## Mn2V in I4/mmm
DFT-HSE06 results
remark: without LO-TO splitting
top optical phonon: 388 cm-1

## Sn2NbZrSb2 in P4mm, with the lattice vectors of ZrNbGe2Sb2
DFT-HSE06 results
remark: without LO-TO splitting
top optical phonon: 286 cm-1